Simulation summary

[rev-vdW-DF2] cubic palladium triphosphide (PdP₃) (space group Im3̄, no. 204): highest phonon wavenumber, LO-TO splitting not included = 432 cm^-1, zero-point energy = 0.047 eV atom⁻¹, S_vib at 298 K per mole of formula units = 97.6 J/(mol K)
[rev-vdW-DF2] alpha-trizinc diphosphide: highest phonon wavenumber, LO-TO splitting not included = 351 cm^-1, zero-point energy = 0.032 eV atom⁻¹, S_vib at 298 K per mole of formula units = 187.1 J/(mol K)
[rev-vdW-DF2] Pt2B (space group P63/mmc): highest phonon wavenumber, LO-TO splitting not included = 545 cm^-1, zero-point energy = 0.041 eV atom⁻¹, S_vib at 298 K per mole of formula units = 102.1 J/(mol K)
[rev-vdW-DF2] ZrB12 (space group Fm-3m): highest phonon wavenumber, LO-TO splitting not included = 1090 cm^-1, zero-point energy = 0.116 eV atom⁻¹, S_vib at 298 K per mole of formula units = 123.3 J/(mol K)
[rev-vdW-DF2] Sc7Cl10 (space group C2/m) (remark: has imaginary modes; open d shells are described poorly without a U): highest phonon wavenumber, LO-TO splitting not included = 366 cm^-1, zero-point energy = 0.034 eV atom⁻¹, S_vib at 298 K per mole of formula units = 544.7 J/(mol K)
[rev-vdW-DF2] hexagonal Sc₂Al (space group P6₃/mmc, no. 194): highest phonon wavenumber, LO-TO splitting not included = 310 cm^-1, zero-point energy = 0.035 eV atom⁻¹, S_vib at 298 K per mole of formula units = 92.1 J/(mol K)
[rev-vdW-DF2] hexagonal aluminium diboride (AlB₂) (space group P6/mmm, no. 191): highest phonon wavenumber, LO-TO splitting not included = 985 cm^-1, zero-point energy = 0.091 eV atom⁻¹, S_vib at 298 K per mole of formula units = 38.2 J/(mol K)
[rev-vdW-DF2] tetragonal tungsten tetrachloride oxide (WOCl₄) (space group I4, no. 79) (remark: has imaginary modes): highest phonon wavenumber, LO-TO splitting not included = 977 cm^-1, zero-point energy = 0.043 eV atom⁻¹, S_vib at 298 K per mole of formula units = 191.6 J/(mol K)
[rev-vdW-DF2] hexagonal niobium(III) iodide (NbI₃) (space group P6₃/mcm, no. 193) (remark: has imaginary modes; open d shells are described poorly without a U): highest phonon wavenumber, LO-TO splitting not included = 202 cm^-1, zero-point energy = 0.018 eV atom⁻¹, S_vib at 298 K per mole of formula units = 194.5 J/(mol K)
[rev-vdW-DF2] cubic molybdenum (Mo) (space group Im3̄m, no. 229): highest phonon wavenumber, LO-TO splitting not included = 262 cm^-1, zero-point energy = 0.036 eV atom⁻¹, S_vib at 298 K per mole of formula units = 28.6 J/(mol K)
[rev-vdW-DF2] tetragonal hafnium(II) hydride: highest phonon wavenumber, LO-TO splitting not included = 1382 cm^-1, zero-point energy = 0.157 eV atom⁻¹, S_vib at 298 K per mole of formula units = 41.3 J/(mol K)
[rev-vdW-DF2] B1 hafnium(III) nitride: highest phonon wavenumber, LO-TO splitting not included = 526 cm^-1, zero-point energy = 0.058 eV atom⁻¹, S_vib at 298 K per mole of formula units = 46.3 J/(mol K)
[rev-vdW-DF2] orthorhombic Nb₅B₆ (space group Cmmm, no. 65): highest phonon wavenumber, LO-TO splitting not included = 746 cm^-1, zero-point energy = 0.076 eV atom⁻¹, S_vib at 298 K per mole of formula units = 165.3 J/(mol K)
[rev-vdW-DF2] α-scandium: highest phonon wavenumber, LO-TO splitting not included = 231 cm^-1, zero-point energy = 0.029 eV atom⁻¹, S_vib at 298 K per mole of formula units = 33.5 J/(mol K)
[rev-vdW-DF2] distorted rutile molybdenum(IV) oxide: highest phonon wavenumber, LO-TO splitting not included = 746 cm^-1, zero-point energy = 0.073 eV atom⁻¹, S_vib at 298 K per mole of formula units = 46.5 J/(mol K)
[rev-vdW-DF2] V2H (space group C2/m): highest phonon wavenumber, LO-TO splitting not included = 1876 cm^-1, zero-point energy = 0.080 eV atom⁻¹, S_vib at 298 K per mole of formula units = 61.7 J/(mol K)
[rev-vdW-DF2] rhombohedral scandium(I) chloride (ScCl) (space group R3̄m, no. 166) (remark: open d shells are described poorly without a U): highest phonon wavenumber, LO-TO splitting not included = 341 cm^-1, zero-point energy = 0.032 eV atom⁻¹, S_vib at 298 K per mole of formula units = 66.1 J/(mol K)
[rev-vdW-DF2] rock-salt ScN (space group Fm-3m): highest phonon wavenumber, LO-TO splitting not included = 672 cm^-1, zero-point energy = 0.069 eV atom⁻¹, S_vib at 298 K per mole of formula units = 30.9 J/(mol K)
[rev-vdW-DF2] orthorhombic Ti₇Cl₁₆ (space group Pnnm, no. 58) (remark: open d shells are described poorly without a U): highest phonon wavenumber, LO-TO splitting not included = 406 cm^-1, zero-point energy = 0.039 eV atom⁻¹, S_vib at 298 K per mole of formula units = 669.6 J/(mol K)
[rev-vdW-DF2] monoclinic dichlorodioxomolybdenum(VI) (MoO₂Cl₂) (space group Cc, no. 9) (remark: has imaginary modes): highest phonon wavenumber, LO-TO splitting not included = 1001 cm^-1, zero-point energy = 0.056 eV atom⁻¹, S_vib at 298 K per mole of formula units = 136.8 J/(mol K)
[rev-vdW-DF2] monoclinic molybdenum tetrafluoride oxide (MoOF₄) (space group P2₁/c, no. 14) (remark: has imaginary modes): highest phonon wavenumber, LO-TO splitting not included = 1042 cm^-1, zero-point energy = 0.061 eV atom⁻¹, S_vib at 298 K per mole of formula units = 159.6 J/(mol K)
[rev-vdW-DF2] tetragonal Nb₄O₅ (space group P4₂/nmc, no. 137) (remark: open d shells are described poorly without a U): highest phonon wavenumber, LO-TO splitting not included = 664 cm^-1, zero-point energy = 0.065 eV atom⁻¹, S_vib at 298 K per mole of formula units = 161.4 J/(mol K)
[rev-vdW-DF2] rutile-type ruthenia (remark: open d shells are described poorly without a U): highest phonon wavenumber, LO-TO splitting not included = 697 cm^-1, zero-point energy = 0.075 eV atom⁻¹, S_vib at 298 K per mole of formula units = 45.7 J/(mol K)
[rev-vdW-DF2] A15 V₃Al (remark: has imaginary modes): highest phonon wavenumber, LO-TO splitting not included = 351 cm^-1, zero-point energy = 0.035 eV atom⁻¹, S_vib at 298 K per mole of formula units = 129.1 J/(mol K)